First-principles data

Crystal  Symmetry  Functional  Volume [Å³/atom]
Fe2P-type GePd₂  -  DFT-r2SCAN  15
VNi5  P2/m  DFT-r2SCAN  11
Ge₆Ir₄Se₃Te₃  R-3  r2SCAN+rVV10  21
Ge₂Hf₄SbSi₄Te  Amm2  DFT-r2SCAN  19